First-principles data

SiS2 (silicon disulfide), (010)-oriented film, thickness ~12 Å, Te replacing the outermost S atoms by WC -> ionization potential 5.8 eV
SnI2O6F2 [P21, no. 4], nanosheet, number of layers: 2 by HISS (remark: doubtful) -> ionization potential 8.6 eV
K2NaBi [P63/mmc, no. 194], (10-10) surface, 9.8 Å thin film by r2SCAN -> ionization potential 2.5 eV
ordered Ga0.4Al0.6N [C2/m, no. 12], (0 0 1) surface, 9.2 Å thin film by r2SCAN+D3(BJ)-ATM -> ionization potential 5.0 eV
MgPSe3 [R-3, no. 148], nanosheet, 1L by r2SCAN+D3(BJ) -> ionization potential 6.2 eV
Sr2SbBr [I41/amd, no. 141], (1 0 1) surface, 5.8 Å thin film by r2SCAN -> ionization potential 3.2 eV
CuAlTe2 (copper aluminum telluride) [Pm, no. 6], nanosheet, number of layers: 3 by HSE06+D3 -> ionization potential 5.0 eV
ordered In0.2Ga0.8As0.8Sb0.2 [Cm, no. 8], (0 1 0) surface, 6.2 Å thin film by HSE06 -> ionization potential 5.3 eV
BaAgSbSe3 [P21/m, no. 11], (0 1 0) surface, 6.3 Å thin film by r2SCAN -> ionization potential 4.6 eV
InAl2AsSb2 [Imm2], (010) surface, 6.5 Å film by PBEsol+SOC -> ionization potential 5.1 eV
Al6AsSb5 [C2, no. 5], (1 0 0) surface, 6.4 Å thin film by mBEEF -> ionization potential 5.5 eV
Bi2S2Te [R3m, no. 160], nanosheet, number of layers: 2 by sX-LDA (remark: doubtful) -> ionization potential 6.7 eV
BaSr2Sc2O6 [I4/mmm, no. 139], (1 0 1) surface, 8.0 Å thin film by r2SCAN -> ionization potential 4.6 eV
AsP [P2/m, no. 10], nanosheet, 1L by HSE06+D3(BJ) (remark: doubtful: this k-mesh is coarse for a metal) -> ionization potential 6.2 eV
RbCaSb [P4/nmm, no. 129], (1 0 0) surface, 10.7 Å thin film by r2SCAN -> ionization potential 3.4 eV
SrH2S2 [P-3m1, no. 164], nanosheet, number of layers: 2 by r2SCAN+D3(BJ) -> ionization potential 5.5 eV
K4BeP2 [R-3m, no. 166], (11-20) surface, 11.0 Å thin film by r2SCAN -> ionization potential 2.7 eV
K4AgCl5 [I4, no. 79], (1 0 0) surface, 4.8 Å thin film by PBEsol -> ionization potential 4.9 eV
GaAlN2 [Cm], (010) surface, 7.9 Å film by HSE06@PBE -> ionization potential 6.6 eV
SnHgSe2 [R3m, no. 160], nanosheet, 1L by rev-vdW-DF2 (remark: doubtful) -> ionization potential 5.1 eV
Sn3Pt2S10 [C2/m, no. 12], nanosheet, number of layers: 2 by HISS -> ionization potential 7.2 eV
CoPTe [P21/c, no. 14], (0 1 0) surface, 11.5 Å thin film by HSE06 -> ionization potential 4.8 eV
RbKCdO2 [I4mm], (110) surface, 5.6 Å film by WC -> ionization potential 3.5 eV
BaIn2Te4 [P4/nbm, no. 125], (1 0 1) surface, 5.4 Å thin film by r2SCAN -> ionization potential 5.4 eV
BeAs2 [P21/c, no. 14], (0 0 1) surface, 11.0 Å thin film by optB86b-vdW -> ionization potential 5.3 eV
Bi2STeI2 [Pm, no. 6], nanosheet, number of layers: 2 by HISS+SOC (remark: doubtful) -> ionization potential 6.7 eV
Cs4PtO4 [C2/m, no. 12], (0 1 0) surface, 6.6 Å thin film by PBEsol -> ionization potential 1.7 eV
Tl2TiCl2Br4 [C2/m], (110) surface, 11.5 Å film by HISS+SOC -> ionization potential 7.7 eV
ScSbSe2Te, S substituting for Te (next to 3 Sb) in a sheet, 1 in 6 by HSE12s (remark: doubtful) -> ionization potential 5.3 eV
PbSnSTe [Cm], (010) surface, 10.7 Å film by HSE06 -> ionization potential 4.7 eV
Li4UO5 [I4/m, no. 87], (1 1 0) surface, 4.7 Å thin film by TASK -> ionization potential 5.2 eV
Cd2SnSiAs4 [I-4], (100) surface, 9.0 Å film by r2SCAN -> ionization potential 5.0 eV